First-principles data

Crystal  Space group  System  Functional  Remark  WF [eV]
Ta2Te3  -  substitutional sulfur on the tellurium site (STe) (site 2 of 3) in a sheet, 1 in 18  r2SCAN meta-GGA  doubtful  4.92
rhombohedral Hf2CSe  R3m, no. 160  (11-20)-oriented surface, 6.8 Å film  HSE03  -  3.78
orthorhombic NbW2Mo3  Cmmm, no. 65  (010)-oriented surface, 14.2 Å film  DFT (PBEsol)  -  4.02
WIrCo2  -  (010) film, about 9 Å thick ({10-10} on the underlying hexagonal axes), with Ni for the outermost Ir  HSE06 hybrid DFT  doubtful  4.61
Pd3Te  -  (110) slab, about 14 Å thick, with Zr for the outermost Pd  HSE06 hybrid DFT  doubtful: the cells may differ in a second way, such as a distortion that only some of them made, so their differences needn't come from the stated change  4.70
rhombohedral Ca2Mg4Zn  R-3m, no. 166  (0001)-oriented surface, 7.4 Å film  vdW-DF2  doubtful  3.66
Sr2PtIn6  P-3m1  (0001) surface, 12.6 Å film  HSE06 hybrid DFT  -  4.14
Ir2Sn3  C2/c  (110) surface, 10.3 Å film  TM  -  4.45